Calculated properties

Within RPBE + transition-state theory with r2SCAN vibrations, Pt2Al3 (P-3m1) (0.2 at.% excess Pt) (remark: the same calculation in r2SCAN missed its lab check on diffusion in compounds; a lower path may exist) is found to have an activation energy for net-transport (non-tracer) diffusion of Pt along the c axis at 300 °C of 1.70 eV, a lg D of Pt parallel to c at 100 °C, mass-transport diffusivity rather than tracer diffusivity, D in cm² s⁻¹ of -30.2, a lg D of Pt parallel to c at 300 °C, mass-transport diffusivity rather than tracer diffusivity, D in cm² s⁻¹ of -22.2 and a lg D of Pt parallel to c at 400 °C, mass-transport diffusivity rather than tracer diffusivity, D in cm² s⁻¹ of -20.0.
Within RPBE + transition-state theory with r2SCAN vibrations, PtAl (P213) (0.2 at.% excess Al) (remark: the same calculation in r2SCAN missed its lab check on diffusion in compounds; a lower path may exist) is found to have a -d ln D/d(1/k$_{BT}$) at 300 °C, D being the net-transport (not tracer) diffusivity of Pt of 2.42 eV, a log₁₀(D / cm² s⁻¹) for net Pt transport at 100 °C (non-tracer) of -34.9, a log₁₀(D / cm² s⁻¹) for net Pt transport at 300 °C (non-tracer) of -23.5 and a log₁₀(D / cm² s⁻¹) for net Pt transport at 400 °C (non-tracer) of -20.4.